First-principles data

compound, space group, case, method, remark, result
non-polar Pbcn phase of HfO₂ with 6.25% of the cations replaced by Sn, -, "ε_xx = ε_yy = +2% referred to the polar phase's (001) plane, this phase's own lowest-energy orientation, one SQS realization, Hf₃₀Sn₂O₆₄", DFT (PBEsol), not checked against measurements, shortest axis of the pseudocubic unit cell 5.117 Å; second-longest pseudocubic lattice parameter 5.339 Å; maximum pseudocubic lattice parameter 5.521 Å
adsorbate-free cubic-phase TaN(100) with structural distortion, -, "surface Ta atom (bonded to H and 5 N; 0.7 Å below the adsorbate-free surface's top heavy atom; one of 2 alike) beside intact adsorbed B2H6, adsorbed at a surface density of 0.65 × 10¹⁴ per cm²", r²SCAN ΔSCF on r²SCAN+rVV10 geometries, "its lab check passed, but had no case like this; the thin slab distorts; the surface is metastable, as it has a lower form; the slab is probably too thin, so it may be 0.4 eV off; its calibration, in a metal, may not carry over; at best metastable, as a reacted form is lower", "E_B(Ta 4f7/2) (E_F = 0, calibrated to one experimental line) 23.85 eV"
SiO₂/Al₀.₂₅Ga₀.₇₅N system (polar Al₀.₂₅Ga₀.₇₅N orientations), -, "N atom (bonded to 1 Si at 1.74 Å, 1 Al at 2.00 Å and 2 Ga at 2.02 to 2.05 Å; bonded to the added Si; 1.3 Å into the Al0.25Ga0.75N from the interface at the metal face (0001) of Al0.25Ga0.75N) at a Ga dangling bond (backed by three N) with Si in place of the Ga (charge +2; 1.6 Å into the Al0.25Ga0.75N from the interface at the metal face (0001) of Al0.25Ga0.75N) in a stack", r²SCAN ΔSCF on HSE06 geometries, atoms' shifts narrowly missed their lab check; one small model of the interface, N 1s core-level shift (CLS) from the mean binding energy inside the Al₀.₂₅Ga₀.₇₅N in the absence of the defect 1.45 eV
the reactant complex of the gas-phase protolysis RuOF4 + H2O2 → RuO(OOH)F3 + HF, -, singlet, ωB97X-V, -, H–F separation for the bond created by the reaction 1.91 Å; MBO(H–F) for the bond formed during the reaction 0.04
α-aluminium oxide, R-3c, "Zr-La pair (Zr_Al–La_Al), charge -1, spin 1, about C1 symmetry, nucleus: Al with 6 O at 1.73 to 2.03 Å, 3.32 Å from the atom with the most spin", PBEsol on HSE06 geometries, the isotropic part lacks core polarization, isotropic hyperfine parameter a for ²⁷Al 16.6 MHz; axial part b of the aluminum-27 hyperfine interaction (A∥ = A_iso + 2b) 0.75 MHz
the gas-phase protolysis MoO2(acac)2 + H2O2 → MoO2(acac)(OOH) + Hacac, -, "Hacac: acetylacetone (enol), acac: acetylacetonate", transition-state theory with Eckart tunneling on ωB97M-V//ωB97X-D3(BJ), this method missed its lab check on rates, common logarithm of the high-pressure limiting rate coefficient in cm³ molecule⁻¹ s⁻¹ at 100 °C -15.4; common logarithm of the high-pressure limiting rate coefficient in cm³ molecule⁻¹ s⁻¹ at 200 °C -15.2; common logarithm of the high-pressure limiting rate coefficient in cm³ molecule⁻¹ s⁻¹ at 300 °C -15.1; common logarithm of the high-pressure limiting rate coefficient in cm³ molecule⁻¹ s⁻¹ at 400 °C -15.0
single Cd atom on freestanding 1H-MoSe₂ monolayer with an Se divacancy formed by removing the top and bottom Se atoms of one column, -, -, RPBE on r²SCAN+rVV10 geometries, not checked against measurements; assumes that the spin changes freely, cross-layer diffusion barrier starting at the landing site 2.51 eV
wurtzite AlN, P63mc, "interstitial N next to interstitial N, charge +2, Cs symmetry, atom: the other of the defect's two N, with 2 N and 1 Al as neighbours", r2SCAN meta-GGA, -, highest local vibrational mode (LVM) frequency with only this atom allowed to move 1117 cm⁻¹; single-atom vibrational frequency along the axis of intermediate stiffness with all other atoms frozen 984 cm⁻¹; Einstein-oscillator wavenumber ν̃_E for one atom vibrating along its axis of smallest force constant in an otherwise rigid lattice 462 cm⁻¹
tetragonal Al₂SbAs, P-4m2, "Al-site Ta (Ta_Al), alloy with ordered site occupancies", r²SCAN+rVV10 with HSE06 band edges, such peaks were too low in GaN, photoluminescence peak energy for radiative recombination of a valence-band hole with the defect in charge state 0 0.54 eV
CHCHCHCHCHCH* + O* → CHCHCHCCHCH* + OH* step on the (100) surface of Rh, -, -, harmonic transition-state theory on RPBE//rev-vdW-DF2, -, "log10 of the forward rate coefficient in s⁻¹ per surface site at 200 °C, for unit coverages of the reactants -3.7; log10 of the forward rate coefficient in s⁻¹ per surface site at 300 °C, for unit coverages of the reactants -0.9; log10 of the forward rate coefficient in s⁻¹ per surface site at 400 °C, for unit coverages of the reactants 1.1; log10 k_b (s⁻¹ per site, unit coverages) at 300 °C -2.2"
HfO2, Pca21, "Sc on Hf's site next to a vacancy of O, charge +2, spin 1/2, on the O site with 3 Hf at a mean 2.10 Å, about C1 symmetry, nucleus: O with 2 Hf at 2.15 to 2.24 Å and 1 Sc at 2.26 Å, with the most spin", r²SCAN on HSE06 geometries, the electron may be partly the host's own; in a test radical the isotropic part was over 25% off the all-electron value, ¹⁷O A_iso -88.0 MHz; anisotropic part b of the ¹⁷O hyperfine interaction (A∥ = a_iso + 2b) -108 MHz
gaseous CF3CH2OCF2CHF2, -, "name: 1,1,2,2-tetrafluoroethyl 2,2,2-trifluoroethyl ether", G0W0@ωB97X-D3(BJ)//ωB97X-D3(BJ), not checked against measurements, "BE of occupied level 13 (levels counted from the highest, degeneracies grouped) 20.1 eV; BE of occupied level 14 (levels counted from the highest, degeneracies grouped) 20.7 eV; BE of occupied level 15 (levels counted from the highest, degeneracies grouped) 20.9 eV; BE of occupied level 16 (levels counted from the highest, degeneracies grouped) 22.6 eV; BE of occupied level 17 (levels counted from the highest, degeneracies grouped) 23.3 eV; BE of occupied level 18 (levels counted from the highest, degeneracies grouped) 25.2 eV"